Simulation summary

Formula & Space group & System & Theory & Result & lab value \\
\hline
ST12 germanium & - & +1.5% equibiaxial strain in (100) & PBEsol & strong-absorption onset (α = 10 μm⁻¹) 0.977 eV; reflectance R at λ = 589 nm 65.14 %; n(589 nm) 5.626; extinction coefficient at 589 nm 4.544; n(193 nm) 0.753; extinction coefficient at 193 nm 2.460 & unstrained Ge (amorphous): refractive index 4 (long-wavelength limit) \\
LaNi2B2C & I4/mmm & on the lattice of UNi2B2C & optB86b-vdW & calculated band gap E$_g$ 0.0 eV & - \\
CsNa2TaSe3O & Cm & at 2 GPa & LDA & calculated band gap E$_g$ 2.6 eV & - \\
Co$_4$NbTi & F-43m & - & PBEsol+DMFT & largest lasting magnetic moment of any d shell in the paramagnetic regime 0.270 Bohr magnetons; instantaneous d-shell moment (maximum over sites) 1.769 Bohr magnetons; ratio of the quasiparticle effective mass to the band mass 1.430 & - \\
Y2Fe3Al & R-3m & - & PBEsol+DMFT & largest lasting magnetic moment of any d shell in the paramagnetic regime 1.527 Bohr magnetons; instantaneous d-shell moment (maximum over sites) 2.258 Bohr magnetons; ratio of the quasiparticle effective mass to the band mass 3.650 & - \\
SnWO$_4$ & Pnna & [001]–[100] shear strain: +1.5% & PBEsol & hole conductivity effective mass (directional harmonic mean) 1.373 m0; ΔE vs. the undeformed cell 0.288 meV/atom; shear stress component 0.411 GPa & - \\
C$_8$H$_6$S$_2$ & P2$_1$/c & [001]–[010] shear strain: +3.6% & r²SCAN+D3(BJ) & mean NN distance 1.197 Å; shortest C–neighbor distance in the first coordination shell 1.078 Å; longest C–X distance (X = first-shell neighbor) 1.438 Å & - \\
Al$_6$InP$_7$ & R3m & uniaxial [11-20] strain of +2%, laterally clamped & PBEsol & hole conductivity effective mass (directional harmonic mean) 0.389 m0; ΔE vs. the undeformed cell 3.794 meV/atom; uniaxial normal stress (compression negative) 2.871 GPa & - \\